Q: What does DFT-HSE06 give for Lu6UO12 in R-3 (temperature: 300)?
A: The maximum directional lattice thermal conductivity κ_lat at T = 300 K (BTE with HSE06 force constants) is 6.46 W m⁻¹ K⁻¹, the average isotopically pure lattice thermal conductivity at 300 K (BTE, HSE06) is 5.33 W m⁻¹ K⁻¹, the four-phonon scattering fraction for heat-carrying phonons at 300 K (BTE, HSE06) is 15.4 %, the phonon mean free path at which the normalized cumulative κL reaches 0.5 (BTE with HSE06, T = 300 K) is 81.8 nm, the a-axis lattice thermal conductivity at 300 K (BTE, HSE06) is 4.77 W m⁻¹ K⁻¹ and the κL along b at 300 K (BTE, HSE06) is 4.77 W m⁻¹ K⁻¹.

Task: estimate the DFT-HSE06 result for chalcopyrite BeP2Si.
Answer: maximum directional lattice thermal conductivity κ_lat at T = 300 K (BTE with HSE06 force constants) 143.27 W m⁻¹ K⁻¹

Q: What does DFT-HSE06 give for Cu2ZnSiTe4 in I-4 (temperature: 300)?
A: The maximum directional lattice thermal conductivity κ_lat at T = 300 K (BTE with HSE06 force constants) is 6.33 W m⁻¹ K⁻¹, the average isotopically pure lattice thermal conductivity at 300 K (BTE, HSE06) is 6.26 W m⁻¹ K⁻¹, the four-phonon scattering fraction for heat-carrying phonons at 300 K (BTE, HSE06) is 12.9 %, the phonon mean free path at which the normalized cumulative κL reaches 0.5 (BTE with HSE06, T = 300 K) is 111.0 nm, the a-axis lattice thermal conductivity at 300 K (BTE, HSE06) is 6.05 W m⁻¹ K⁻¹ and the κL along b at 300 K (BTE, HSE06) is 6.05 W m⁻¹ K⁻¹.

Q: What does DFT-HSE06 give for CaCeO8V2 in I-4m2, #119?
A: The maximum directional lattice thermal conductivity κ_lat at T = 300 K (BTE with HSE06 force constants) is 6.35 W m⁻¹ K⁻¹ and the ΔκL/κL from natural to isotopically pure composition (HSE06, 300 K) is 0.16 %.

Task: estimate the DFT-HSE06 result for B4MoY in Pbam, #55.
Answer: maximum directional lattice thermal conductivity κ_lat at T = 300 K (BTE with HSE06 force constants) 54.51 W m⁻¹ K⁻¹

Q: What does DFT-HSE06 give for Ba2O16Zr7 in R-3, #148?
A: The maximum directional lattice thermal conductivity κ_lat at T = 300 K (BTE with HSE06 force constants) is 5.66 W m⁻¹ K⁻¹.

Q: What does DFT-HSE06 give for BaGa2Se4 in Cccm, #66 (temperature: 300)?
A: The maximum directional lattice thermal conductivity κ_lat at T = 300 K (BTE with HSE06 force constants) is 3.72 W m⁻¹ K⁻¹, the average isotopically pure lattice thermal conductivity at 300 K (BTE, HSE06) is 2.09 W m⁻¹ K⁻¹, the four-phonon scattering fraction for heat-carrying phonons at 300 K (BTE, HSE06) is 9.2 %, the phonon mean free path at which the normalized cumulative κL reaches 0.5 (BTE with HSE06, T = 300 K) is 18.9 nm, the a-axis lattice thermal conductivity at 300 K (BTE, HSE06) is 3.72 W m⁻¹ K⁻¹ and the κL along b at 300 K (BTE, HSE06) is 1.27 W m⁻¹ K⁻¹.

Task: estimate the DFT-HSE06 result for AgCd2GaO4 in I-42m, #121 (temperature: 300).
Answer: maximum directional lattice thermal conductivity κ_lat at T = 300 K (BTE with HSE06 force constants) 2.50 W m⁻¹ K⁻¹, average isotopically pure lattice thermal conductivity at 300 K (BTE, HSE06) 2.22 W m⁻¹ K⁻¹, four-phonon scattering fraction for heat-carrying phonons at 300 K (BTE, HSE06) 32.0 %, phonon mean free path at which the normalized cumulative κL reaches 0.5 (BTE with HSE06, T = 300 K) 14.1 nm, a-axis lattice thermal conductivity at 300 K (BTE, HSE06) 2.06 W m⁻¹ K⁻¹ and κL along b at 300 K (BTE, HSE06) 2.06 W m⁻¹ K⁻¹

Q: What does DFT-HSE06 give for InO6Y3 in Cmc21, #36 (temperature: 300)?
A: The maximum directional lattice thermal conductivity κ_lat at T = 300 K (BTE with HSE06 force constants) is 4.89 W m⁻¹ K⁻¹, the average isotopically pure lattice thermal conductivity at 300 K (BTE, HSE06) is 3.75 W m⁻¹ K⁻¹, the four-phonon scattering fraction for heat-carrying phonons at 300 K (BTE, HSE06) is 9.2 %, the phonon mean free path at which the normalized cumulative κL reaches 0.5 (BTE with HSE06, T = 300 K) is 34.0 nm, the a-axis lattice thermal conductivity at 300 K (BTE, HSE06) is 3.21 W m⁻¹ K⁻¹ and the κL along b at 300 K (BTE, HSE06) is 3.15 W m⁻¹ K⁻¹.

Task: estimate the DFT-HSE06 result for CaCdSeS in P3m1 (temperature: 300).
Answer: maximum directional lattice thermal conductivity κ_lat at T = 300 K (BTE with HSE06 force constants) 4.19 W m⁻¹ K⁻¹, average isotopically pure lattice thermal conductivity at 300 K (BTE, HSE06) 3.52 W m⁻¹ K⁻¹, four-phonon scattering fraction for heat-carrying phonons at 300 K (BTE, HSE06) 16.1 %, phonon mean free path at which the normalized cumulative κL reaches 0.5 (BTE with HSE06, T = 300 K) 16.6 nm, a-axis lattice thermal conductivity at 300 K (BTE, HSE06) 4.19 W m⁻¹ K⁻¹ and κL along b at 300 K (BTE, HSE06) 4.19 W m⁻¹ K⁻¹

Q: What does DFT-HSE06 give for CdMg2Te3 in Cmc21, #36 (temperature: 300)?
A: The maximum directional lattice thermal conductivity κ_lat at T = 300 K (BTE with HSE06 force constants) is 5.82 W m⁻¹ K⁻¹, the average isotopically pure lattice thermal conductivity at 300 K (BTE, HSE06) is 5.30 W m⁻¹ K⁻¹, the four-phonon scattering fraction for heat-carrying phonons at 300 K (BTE, HSE06) is 17.0 %, the phonon mean free path at which the normalized cumulative κL reaches 0.5 (BTE with HSE06, T = 300 K) is 153.2 nm, the a-axis lattice thermal conductivity at 300 K (BTE, HSE06) is 4.72 W m⁻¹ K⁻¹ and the κL along b at 300 K (BTE, HSE06) is 5.00 W m⁻¹ K⁻¹.

Q: What does DFT-HSE06 give for ordered Cd0.8Zn0.2Te in I-4, #82 (temperature: 300)?
A: The maximum directional lattice thermal conductivity κ_lat at T = 300 K (BTE with HSE06 force constants) is 5.22 W m⁻¹ K⁻¹, the average isotopically pure lattice thermal conductivity at 300 K (BTE, HSE06) is 5.15 W m⁻¹ K⁻¹, the four-phonon scattering fraction for heat-carrying phonons at 300 K (BTE, HSE06) is 18.3 %, the phonon mean free path at which the normalized cumulative κL reaches 0.5 (BTE with HSE06, T = 300 K) is 206.7 nm, the a-axis lattice thermal conductivity at 300 K (BTE, HSE06) is 5.22 W m⁻¹ K⁻¹ and the κL along b at 300 K (BTE, HSE06) is 5.22 W m⁻¹ K⁻¹.